r²SCAN gives Mg4IrCu [I422] (at 2.5 GPa) a density of states within about 0.2 eV of the Fermi level of 0.201 states/eV per atom.
r²SCAN predicts that ordered Ga0.75Al0.25Sb0.25As0.75 [Pmm2, orthorhombic] has a volume of 24 Å³/atom.
PET-OMAD-S (machine-learned potential) gives CaPbS2 [C2/m] a shear modulus (Hill average) of 31.93 GPa, a Young's modulus (Hill average) of 80.47 GPa, a Poisson's ratio (Hill average) of 0.260, a longitudinal speed of sound in a polycrystal of 4.294 km/s, a transverse speed of sound in a polycrystal of 2.446 km/s and an elastic Debye temperature of 279.8 K.
SevenNet-0 (machine-learned potential) predicts that L12 Pt3Hf [Pm-3m, cubic] (-2.25% (001) biaxial strain, out-of-plane dimension fixed) (remark: without LO-TO splitting) has a top optical phonon of 143 cm-1.
r²SCAN+D3(BJ) gives InS [R-3m] a lattice constant a of 3.876 Å, a lattice constant c of 24.43 Å, a density of 4.603 g/cm³, a mean distance to the nearest neighbour of 2.522 Å, a shortest distance from In to its first shell of neighbours of 2.522 Å and a longest distance from In to its first shell of neighbours of 2.790 Å. When InS (Pnnm) is measured, the density is 5.18 g/cm³.
r²SCAN gives Zn3Mg3Se4Te2 [P3m1, trigonal] an energy of formation of -1.0 eV/atom.
AM05 gives NbTa2Si [Ama2, orthorhombic] (remark: doubtful: it includes the strain energy of another functional's geometry) an energy of formation of -0.4 eV/atom.
PBEsol gives ZnCaSi2N4 [I-4, tetragonal] a mean electron mass of 0.34 m_e.
LAK gives AlGa4YN6 [P3m1, trigonal] a volume of 13 Å³/atom.
r²SCAN+D3(BJ) gives AuCuIn2Te4 [I-4] a volume of 31 Å³/atom.
PBEsol gives Bi2Ca2Sr2S [I4/mmm, tetragonal] a lowest optical phonon at the zone centre (negative if imaginary) of 49.08 cm⁻¹.
MACE-MPA-0 (machine-learned potential) gives MoTiSb [I4mm, tetragonal] an energy of formation of -0.2 eV/atom.